{"formula": "C13H12F3N5", "sg": "P-1", "xc": "r2SCAN+rVV10", "2p orbital population per C atom (occupied states)": 2.7, "DOS-weighted average of E − E_VBM over occupied C 2p states [eV]": -5.38, "1s orbital population per H atom (occupied states)": 0.7, "DOS-weighted average of E − E_VBM over occupied H 1s states [eV]": -5.58, "2p orbital population per N atom (occupied states)": 3.3, "DOS-weighted average of E − E_VBM over occupied N 2p states [eV]": -4.81}
{"formula": "K₂Cr₂SnS₆", "sg": "C2/m, no. 12", "xc": "r2SCAN meta-GGA", "5p orbital population per Sn atom (occupied states)": 2.0, "3p orbital population per S atom (occupied states)": 4.8, "DOS-weighted average of E − E_VBM over occupied S 3p states [eV]": -2.10}
{"formula": "BaInF₅", "sg": "P2₁/c, no. 14", "xc": "r2SCAN meta-GGA", "5p orbital population per Ba atom (occupied states)": 5.9, "DOS-weighted average of E − E_VBM over occupied Ba 5p states [eV]": -8.14, "5s orbital population per In atom (occupied states)": 0.4, "DOS-weighted average of E − E_VBM over occupied In 5s states [eV]": -3.84, "5p orbital population per In atom (occupied states)": 0.5, "DOS-weighted average of E − E_VBM over occupied In 5p states [eV]": -2.22}
{"formula": "CoRuAlGe", "sg": "F-43m", "xc": "r2SCAN meta-GGA", "4s orbital population per Ge atom (occupied states)": 1.2, "occupied Ge 4s band center relative to the Fermi level [eV]": -10.59, "4p orbital population per Ge atom (occupied states)": 2.7, "occupied Ge 4p band center relative to the Fermi level [eV]": -5.33}
{"formula": "Sc₄Ru₃Au", "sg": "P4/mmm, no. 123", "xc": "r2SCAN meta-GGA", "3d orbital population per Sc atom (occupied states)": 1.8, "occupied Sc 3d band center relative to the Fermi level [eV]": -1.94, "4d orbital population per Ru atom (occupied states)": 7.6, "occupied Ru 4d band center relative to the Fermi level [eV]": -1.79, "5d orbital population per Au atom (occupied states)": 9.5, "occupied Au 5d band center relative to the Fermi level [eV]": -5.45}
{"formula": "CsPbPaS₄", "sg": "Imma, no. 74", "xc": "r2SCAN+rVV10", "5p orbital population per Cs atom (occupied states)": 6.0, "DOS-weighted average of E − E_VBM over occupied Cs 5p states [eV]": -7.68, "6s orbital population per Pb atom (occupied states)": 1.9, "DOS-weighted average of E − E_VBM over occupied Pb 6s states [eV]": -6.69, "6p orbital population per Pb atom (occupied states)": 1.4, "6d orbital population per Pa atom (occupied states)": 2.7}
{"formula": "BaAu4", "sg": "I4/mmm", "xc": "r2SCAN meta-GGA", "5p orbital population per Ba atom (occupied states)": 6.0, "occupied Ba 5p band center relative to the Fermi level [eV]": -13.72, "5d orbital population per Au atom (occupied states)": 9.8, "occupied Au 5d band center relative to the Fermi level [eV]": -4.14}
{"formula": "Y₂Pt₂Ga", "sg": "Immm, no. 71", "xc": "r2SCAN meta-GGA", "4d orbital population per Y atom (occupied states)": 2.0, "occupied Y 4d band center relative to the Fermi level [eV]": -2.80, "5d orbital population per Pt atom (occupied states)": 8.9, "occupied Pt 5d band center relative to the Fermi level [eV]": -3.85, "4s orbital population per Ga atom (occupied states)": 1.2, "occupied Ga 4s band center relative to the Fermi level [eV]": -6.99}
{"formula": "ordered BaZr₀.₂₅Ti₀.₇₅O₃", "sg": "R3̄m, no. 166", "xc": "r2SCAN meta-GGA", "2p orbital population per O atom (occupied states)": 5.1, "DOS-weighted average of E − E_VBM over occupied O 2p states [eV]": -2.11}
{"formula": "CaMg₃Pd", "sg": "Pnma, no. 62", "xc": "r2SCAN meta-GGA", "4d orbital population per Pd atom (occupied states)": 9.7, "occupied Pd 4d band center relative to the Fermi level [eV]": -3.33}
{"formula": "MnSb4O6Cl2", "sg": "P212121", "xc": "r2SCAN+U", "3d orbital population per Mn atom (occupied states)": 5.2, "DOS-weighted average of E − E_VBM over occupied Mn 3d states [eV]": -2.41, "5s orbital population per Sb atom (occupied states)": 1.6, "DOS-weighted average of E − E_VBM over occupied Sb 5s states [eV]": -6.28, "5p orbital population per Sb atom (occupied states)": 1.5, "DOS-weighted average of E − E_VBM over occupied Sb 5p states [eV]": -3.82}
{"formula": "cubic double perovskite Ba₂YIrO₆", "xc": "r2SCAN meta-GGA", "2p orbital population per O atom (occupied states)": 5.0, "occupied O 2p band center relative to the Fermi level [eV]": -3.55}
{"formula": "Na₆UMo₄O₁₈", "sg": "P1̄, no. 2", "xc": "r2SCAN meta-GGA", "6d orbital population per U atom (occupied states)": 1.7, "DOS-weighted average of E − E_VBM over occupied U 6d states [eV]": -3.24, "5f orbital population per U atom (occupied states)": 2.6, "DOS-weighted average of E − E_VBM over occupied U 5f states [eV]": -1.70, "4d orbital population per Mo atom (occupied states)": 3.4, "DOS-weighted average of E − E_VBM over occupied Mo 4d states [eV]": -3.32}
{"formula": "Na₆CuF₈", "sg": "I4/mmm, no. 139", "xc": "r2SCAN+U", "3d orbital population per Cu atom (occupied states)": 9.1, "DOS-weighted average of E − E_VBM over occupied Cu 3d states [eV]": -3.19, "2p orbital population per F atom (occupied states)": 5.8, "DOS-weighted average of E − E_VBM over occupied F 2p states [eV]": -2.70}
{"formula": "LaRhAl₅", "sg": "P4/mmm, no. 123", "xc": "r2SCAN meta-GGA", "3p orbital population per Al atom (occupied states)": 1.9, "occupied Al 3p band center relative to the Fermi level [eV]": -3.16}
{"formula": "La₃IrAg₂", "sg": "Cmmm, no. 65", "xc": "r2SCAN meta-GGA", "5d orbital population per La atom (occupied states)": 2.3, "occupied La 5d band center relative to the Fermi level [eV]": -2.15, "4f orbital population per La atom (occupied states)": 0.2, "occupied La 4f band center relative to the Fermi level [eV]": -1.85, "5d orbital population per Ir atom (occupied states)": 8.0, "occupied Ir 5d band center relative to the Fermi level [eV]": -2.46}
{"formula": "NbO₂", "sg": "C2, no. 5", "xc": "r2SCAN meta-GGA", "4d orbital population per Nb atom (occupied states)": 2.9, "occupied Nb 4d band center relative to the Fermi level [eV]": -5.43, "2p orbital population per O atom (occupied states)": 4.8, "occupied O 2p band center relative to the Fermi level [eV]": -6.00}
{"formula": "HfFeAs", "sg": "P4/nmm, no. 129", "xc": "r2SCAN meta-GGA", "4p orbital population per As atom (occupied states)": 3.8, "occupied As 4p band center relative to the Fermi level [eV]": -5.16}
{"formula": "C₁₂H₁₄CaN₂O₈", "sg": "C2/m, no. 12", "xc": "r2SCAN+rVV10", "2p orbital population per C atom (occupied states)": 2.5, "DOS-weighted average of E − E_VBM over occupied C 2p states [eV]": -5.19, "2p orbital population per O atom (occupied states)": 4.8, "DOS-weighted average of E − E_VBM over occupied O 2p states [eV]": -3.42, "2p orbital population per N atom (occupied states)": 3.7, "DOS-weighted average of E − E_VBM over occupied N 2p states [eV]": -5.29}
{"formula": "C12H16CoN2O8", "sg": "Imm2", "xc": "r2SCAN+rVV10", "2p orbital population per N atom (occupied states)": 3.2, "DOS-weighted average of E − E_VBM over occupied N 2p states [eV]": -5.35, "1s orbital population per H atom (occupied states)": 0.5, "DOS-weighted average of E − E_VBM over occupied H 1s states [eV]": -7.33, "3d orbital population per Co atom (occupied states)": 7.2, "DOS-weighted average of E − E_VBM over occupied Co 3d states [eV]": -1.83}
{"formula": "Sr2MgGeN", "sg": "P4/mmm", "xc": "r2SCAN meta-GGA", "4s orbital population per Ge atom (occupied states)": 1.8, "occupied Ge 4s band center relative to the Fermi level [eV]": -7.25, "4p orbital population per Ge atom (occupied states)": 3.9, "occupied Ge 4p band center relative to the Fermi level [eV]": -0.80, "2p orbital population per N atom (occupied states)": 4.9, "occupied N 2p band center relative to the Fermi level [eV]": -1.89}
{"formula": "Na₂Pb₂MgO₆", "sg": "C2/m, no. 12", "xc": "r2SCAN meta-GGA", "6s orbital population per Pb atom (occupied states)": 0.9, "DOS-weighted average of E − E_VBM over occupied Pb 6s states [eV]": -6.36, "6p orbital population per Pb atom (occupied states)": 0.9, "DOS-weighted average of E − E_VBM over occupied Pb 6p states [eV]": -2.81, "2p orbital population per O atom (occupied states)": 5.0, "DOS-weighted average of E − E_VBM over occupied O 2p states [eV]": -1.41}
{"formula": "K3AlSe3", "sg": "P21/c", "xc": "r2SCAN+rVV10", "3p orbital population per K atom (occupied states)": 6.0, "DOS-weighted average of E − E_VBM over occupied K 3p states [eV]": -13.28, "3p orbital population per Al atom (occupied states)": 1.8, "4p orbital population per Se atom (occupied states)": 5.0, "DOS-weighted average of E − E_VBM over occupied Se 4p states [eV]": -1.19}
{"formula": "RbAgPdF₅", "sg": "Imma, no. 74", "xc": "r2SCAN meta-GGA", "4p orbital population per Rb atom (occupied states)": 6.0, "occupied Rb 4p band center relative to the Fermi level [eV]": -8.95, "4d orbital population per Ag atom (occupied states)": 9.5, "occupied Ag 4d band center relative to the Fermi level [eV]": -2.37, "4d orbital population per Pd atom (occupied states)": 8.2, "occupied Pd 4d band center relative to the Fermi level [eV]": -2.17}